formula  space group  system  method  remark  formation energy [eV]
Ga5In2P2As5  #8  V_Ga (q = 0) (site 5 of 5), 42-atom host supercell, chemical potentials taken from the elemental phases  r²SCAN  -  3.83
LaTaN2O  Pmc21  neutral Ta vacancy, 40-atom cell, from the pure elements  PBEsol  doubtful  12.99
Ni2Fe  #189  H_i (q = 0), Fe-rich case, periodic cell with 27 atoms  r2SCAN+rVV10  -  0.14
Ta3Nb4Fe  P4/mmm  neutral Ta vacancy (14-fold site), 32-atom cell, from the pure elements  PET-OMat-S (machine-learned potential)  -  2.69
Pt2TiTa2Se10  #1  V_Se (q = 0) (site 3 of 10), 30-atom host supercell, chemical potentials taken from the elemental phases  r2SCAN+D3(BJ)  -  1.87
HgCd7Se7Te  #8  V_Cd (q = 0) (site 1 of 7), 32-atom host supercell, chemical potentials taken from the elemental phases  PBEsol  -  2.76
LaSc2NO2  P-3m1  neutral C interstitial, 54-atom cell, from the pure elements  MACE-MPA-0 (machine-learned potential)  -  3.17
SnGe2Si3N8  Imm2  neutral N vacancy (next to 2 Ge and 2 Si), 28-atom cell, from the pure elements  HSE06  doubtful: it includes the strain energy of another functional's geometry  4.26
Zn5Au6Mg  #12  C_i (q = 0), 24-atom host supercell, chemical potentials taken from the elemental phases  HSE06  doubtful: it includes the strain energy of another functional's geometry  4.46
In4Ir2Y5  #55  In_Ir (q = 0), 44-atom host supercell, chemical potentials taken from the elemental phases  PBEsol  -  0.98
BiAuSr2  #123  V_Au (q = 0), 32-atom host supercell, chemical potentials taken from the elemental phases  r²SCAN  -  0.72
Ta2WN3  P-6m2  neutral N vacancy (next to 6 Ta), 24-atom cell, from the pure elements  PBEsol  -  3.98
AlGa6As7  #5  Ga_As (q = 0) (site 1 of 4), 56-atom host supercell, chemical potentials taken from the elemental phases  HSE06  doubtful: it includes the strain energy of another functional's geometry  3.18
Hf2Ta3NbC6  P-1  neutral Ta-on-Hf antisite, 24-atom cell, from the pure elements  HSE06  doubtful: it includes the strain energy of another functional's geometry  0.86
GaAu2Ba5  #140  V_Ba (q = 0) (8-fold site), 32-atom host supercell, chemical potentials taken from the elemental phases  r²SCAN  -  0.89
potassium tribromide  #166  V_Br (q = 0) (2-fold site), Br-rich case, periodic cell with 32 atoms  PET-OMat-S (machine-learned potential)  -  1.09
BiLuBa2O6  #12  V_O (q = 0) (5-fold site), 30-atom host supercell, chemical potentials taken from the elemental phases  r2SCAN+rVV10  -  3.18
Pd5RuGeSi2  #38  V_Si (q = 0), 36-atom host supercell, chemical potentials taken from the elemental phases  PET-OMat-S (machine-learned potential)  -  2.69
Co3Ti4  #148  V_Ti (q = 0) (next to 8 Ti), Ti-rich case, periodic cell with 28 atoms  r²SCAN  doubtful  0.25
CoIrW6  #200  Ir_W (q = 0), 32-atom host supercell, chemical potentials taken from the elemental phases  SevenNet-l3i5 (machine-learned potential)  -  -0.02
NbFePb2O6  #38  V_O (q = 0) (next to 2 Fe), 30-atom host supercell, chemical potentials taken from the elemental phases  PBEsol  not the ground state  3.25
W3VS7Se  Pm  neutral V-on-W antisite (next to 4 S and 2 Se), 24-atom cell, from the pure elements  rSCAN  doubtful: it includes the strain energy of another functional's geometry  -0.15
PtTl2Cl5Br  #107  V_Br (q = 0), 36-atom host supercell, chemical potentials taken from the elemental phases  PBEsol  -  1.57
ZnTi4Ge7  #119  Ge_Ti (q = 0) (10-fold site), 48-atom host supercell, chemical potentials taken from the elemental phases  PET-OMat-S (machine-learned potential)  -  3.31
BiPd6Mn  #123  V_Bi (q = 0), 32-atom host supercell, chemical potentials taken from the elemental phases  r2SCAN+rVV10  doubtful: it includes the strain energy of another functional's geometry  2.85
AlAg2BaSe4  #23  Ag_Al (q = 0), 32-atom host supercell, chemical potentials taken from the elemental phases  PBEsol  -  3.38
Zr5Ge4  #193  H_i (q = 0), Zr-rich case, periodic cell with 36 atoms  PET-OMat-S (machine-learned potential)  -  0.12
Zn4SSe3  #8  V_S (q = 0), 32-atom host supercell, chemical potentials taken from the elemental phases  r²SCAN  -  4.07
Ga3Ni2Ca3  #2  V_Ca (q = 0) (14-fold site), 32-atom host supercell, chemical potentials taken from the elemental phases  PET-OMat-S (machine-learned potential)  -  2.13
AlCuAg2  #10  V_Cu (q = 0), 32-atom host supercell, chemical potentials taken from the elemental phases  r2SCAN+SOC  doubtful: it includes the strain energy of another functional's geometry  0.60
Sr3Pd4Sb4  Pmmm  neutral Sr-on-Sb antisite (3-fold site), 33-atom cell, from the pure elements  AM05  doubtful: it includes the strain energy of another functional's geometry  1.40
Zn2Y3Si4  #12  Zn_Si (q = 0) (next to 1 Si and 2 Zn), 27-atom host supercell, chemical potentials taken from the elemental phases  SevenNet-l3i5 (machine-learned potential)  -  0.21